When a Sn substitutional on In in ordered In0.25Al0.75P in No. 115 (1-in-4 replacement) is calculated with DFT-LDA (remark: doubtful: it includes the strain energy of another functional's geometry), the substitution energy E_sub is 1.25 eV.

When I substituting for Cl in Sr2HFCl2 in P-4m2 (1 in 16) is calculated with GGA-PBEsol, the substitution energy E_sub is 1.46 eV.

When Sn substituting for Mg in Mg2WPd9 in P4/mmm (1 in 8) is calculated with r2SCAN+SOC (remark: doubtful: it includes the strain energy of another functional's geometry), the substitution energy E_sub is -0.19 eV.

When In substituting for Mo (next to 2 Mo, 5 Se and 1 Te) in Mo2Se3Te in Pm (1 in 8) is calculated with PET-OMAD-S (machine-learned potential) (remark: doubtful: it includes the strain energy of another functional's geometry), the substitution energy E_sub is 2.29 eV.

When a W substitutional on vanadium in CoV3 in No. 223 (1-in-24 replacement) is calculated with GAM (remark: doubtful: it includes the strain energy of another functional's geometry), the substitution energy E_sub is 0.51 eV.

We ran r²SCAN on Hf substituting for V (site 1 of 3) in V5Mo in P-3m1 (1 in 30) and found that its substitution energy E_sub is 1.01 eV.

When a Se substitutional on S (next to 6 Hf) in ZrHfCS in No. 187 (1-in-8 replacement) is calculated with r2SCAN+D3(BJ), the substitution energy E_sub is 0.94 eV.

When an As substitutional on Se (site 1 of 7) in Mo3TaSe7Te in No. 1 (1-in-14 replacement) is calculated with GAM (remark: doubtful: it includes the strain energy of another functional's geometry), the substitution energy E_sub is 1.30 eV.

When a Hf substitutional on Bi in GeBi2Te4 in No. 166 (1-in-8 replacement) is calculated with HSE (remark: doubtful: it includes the strain energy of another functional's geometry), the substitution energy E_sub is -1.19 eV.

We ran r²SCAN on Sn substituting for In (next to 2 Sb and 4 Se) in In2SbSe in P4/mmm (1 in 16) (remark: doubtful) and found that its substitution energy E_sub is 0.32 eV.

When a La substitutional on Ca (next to 4 Au and 3 Pt) in AuPtCa2 in No. 38 (1-in-12 replacement) is calculated with HSE, the substitution energy E_sub is -0.53 eV.

When a Be substitutional on Fe (site 1 of 2) in Fe3O4 in No. 38 (1-in-18 replacement) is calculated with GGA-PBEsol (remark: doubtful: it relaxed to a cell whose proportions differ from the given one's by over 8%), the substitution energy E_sub is -2.31 eV.

When a Sb substitutional on Ge in La3GeSe2 in No. 12 (1-in-5 replacement) is calculated with GGA-PBEsol, the substitution energy E_sub is -0.58 eV.

When a Na substitutional on Pb (next to 6 Te) in ordered PbS0.2Te0.8 in No. 12 (1-in-15 replacement) is calculated with HSE, the substitution energy E_sub is -0.21 eV.

When a Te substitutional on As in In4PAsSb2 in No. 156 (1-in-4 replacement) is calculated with r2SCAN+rVV10, the substitution energy E_sub is 0.37 eV.

When a Sn substitutional on In in InZn3Pt4Sr2 in No. 115 (1-in-4 replacement) is calculated with rMS-RPBEl (remark: doubtful: it includes the strain energy of another functional's geometry), the substitution energy E_sub is -0.29 eV.

We ran DFT-LDA on P substituting for As (site 6 of 6) in In5GaAs6 in P3m1 (1 in 18) (remark: doubtful: it includes the strain energy of another functional's geometry) and found that its substitution energy E_sub is -0.05 eV.

When Ba substituting for Sr in α-SrCN2 in Pnma (1 in 8) is calculated with r²SCAN, the substitution energy E_sub is 0.26 eV.

When a Zn substitutional on Al in AlInSc2N4 in No. 65 (1-in-6 replacement) is calculated with optB86b-vdW (remark: doubtful: it includes the strain energy of another functional's geometry), the substitution energy E_sub is 3.54 eV.

We ran GGA-PBEsol on a Cd substitutional on Pd in Sn2AuPd3Sb6 in No. 148 (1-in-6 replacement) and found that its substitution energy E_sub is 1.61 eV.

We ran SOGGA on a Ge substitutional on N (site 3 of 3) in Y2C3N6 in No. 12 (1-in-18 replacement) (remark: doubtful: it includes the strain energy of another functional's geometry) and found that its substitution energy E_sub is 5.77 eV.

We ran r²SCAN on an O substitutional on S in TlCd2AgS4 in No. 121 (1-in-16 replacement) and found that its substitution energy E_sub is -0.24 eV.

We ran r2SCAN+D3(BJ)-ATM on Se substituting for O (site 7 of 8) in SrZrP2O8 in P-1 (1 in 32) (remark: doubtful: it includes the strain energy of another functional's geometry) and found that its substitution energy E_sub is 4.65 eV.

We ran r2SCAN+D3(BJ) on a Ge substitutional on S in tungstenite (WS2) in No. 194 (1-in-16 replacement) and found that its substitution energy E_sub is 3.98 eV.

When a Si substitutional on Al in SnAlAgSe4 in No. 74 (1-in-4 replacement) is calculated with DFT-LDA (remark: doubtful: it includes the strain energy of another functional's geometry), the substitution energy E_sub is 1.70 eV.

When Al substituting for Os in Li2OsCl6 in R-3 (1 in 4) is calculated with r2SCAN+D3(BJ), the substitution energy E_sub is -4.83 eV.

When a Ge substitutional on Al (next to 6 C) in Al2CO in No. 166 (1-in-16 replacement) is calculated with r²SCAN (remark: doubtful), the substitution energy E_sub is 4.23 eV.

We ran HSE06+D3(BJ) on P substituting for S (site 3 of 5) in Sn4PtS10 in P-3m1 (1 in 30) (remark: doubtful: it includes the strain energy of another functional's geometry) and found that its substitution energy E_sub is 2.63 eV.

When Sr substituting for Hf (13-fold site) in Hf5Te4 in I4/m (1 in 15) is calculated with N12 (remark: doubtful: it includes the strain energy of another functional's geometry), the substitution energy E_sub is 1.65 eV.

We ran rSCAN on a Sr substitutional on Cd in chalcopyrite CdSiAs2 (1-in-8 replacement) (remark: doubtful: it includes the strain energy of another functional's geometry) and found that its substitution energy E_sub is -0.68 eV.

When Ta substituting for Y in YAl in Pm-3m (1 in 16) is calculated with SCAN (remark: doubtful: it includes the strain energy of another functional's geometry), the substitution energy E_sub is 2.26 eV.

We ran GGA-PBEsol on Pb substituting for Al in YCuAl in P31m (1 in 9) and found that its substitution energy E_sub is 0.31 eV.